Calculated properties

Q: What does DFT (r2SCAN) give for Si-site Ga (Ga(Si)) in AgPt₅Si [P4/mmm] (1 out of 4)?
A: The unit-cell parameter a is 3.926 angstrom, the unit cell dimension c is 7.148 angstrom, the mean distance between the dopant and its 8 nearest neighbours is 2.504 angstrom and the ΔV_atom/V_atom is 0.711 %.

Task: estimate the DFT (r2SCAN) result for Cu₆GeZn₅ [P2/m].
Answer: unit-cell parameter a 4.455 angstrom, cell length b 5.342 angstrom, unit cell dimension c 6.590 angstrom, ρ 8.539 g cm⁻³, ⟨d_NN⟩ 2.561 angstrom and β (conventional cell) 104.5 °

Q: What does DFT (r2SCAN) give for Au₄Cu₅Ni [P4/mmm]?
A: The unit-cell parameter a is 2.819 angstrom, the unit cell dimension c is 17.35 angstrom, the ρ is 14.02 g cm⁻³, the ⟨d_NN⟩ is 2.618 angstrom and the shortest interatomic distance is 2.434 angstrom.

Task: estimate the DFT (r2SCAN) result for Ge3Si5C6 [P1].
Answer: unit-cell parameter a 3.198 angstrom, cell length b 5.634 angstrom and unit cell dimension c 10.06 angstrom

Q: What does DFT (r2SCAN) give for Au₂Cu₁₃ [P1̄]?
A: The unit-cell parameter a is 5.759 angstrom, the cell length b is 5.820 angstrom, the unit cell dimension c is 6.358 angstrom, the ρ is 10.94 g cm⁻³, the ⟨d_NN⟩ is 2.512 angstrom and the shortest interatomic distance is 2.484 angstrom.

Q: What does DFT (r2SCAN) give for Ge-site Ga (Ga(Ge)) in Ge₃HfPRh₆ [P6̄m2] (1 out of 9)?
A: The unit-cell parameter a is 7.033 angstrom, the unit cell dimension c is 3.756 angstrom, the mean distance between the dopant and its 6 nearest neighbours is 2.500 angstrom and the ΔV_atom/V_atom is -0.034 %.

Task: estimate the DFT (r2SCAN) result for Hf3Rh2Al3 [P-62m].
Answer: unit-cell parameter a 7.142 angstrom and unit cell dimension c 3.250 angstrom

Q: What does DFT (r2SCAN) give for Fe₃IrSi₄Sr₄ [P4̄m2]?
A: The unit-cell parameter a is 4.068 angstrom and the unit cell dimension c is 17.49 angstrom.